Simulation summary

Ta2ZrHfSi2 (Cm) by PBEsol → average DOS within approximately ±0.2 eV of the Fermi level 0.541 states/eV per atom, Hill-averaged shear modulus GH 121.1 GPa, isotropic Young's modulus in the Voigt–Reuss–Hill (VRH) scheme 296.9 GPa, polarization-averaged intraband plasma energy 3.968 eV, directionally averaged resistivity–mean free path product 13.91 10⁻¹⁶ Ω m², isotropic Poisson ratio (VRH) 0.226